Simulation summary

Q: What does HISS give for As on Ga's site with added H near the interface of Al2O3 on As-terminated In0.5Ga0.5As(001) (2.3 Å below the upper Al2O3/As-terminated In0.5Ga0.5As(001) interface (interface 1), in the In0.5Ga0.5As) (remark: one site in one model; shallow levels aren't counted)?
A: The sole stable charge state within the In0.5Ga0.5As band gap is 1 e.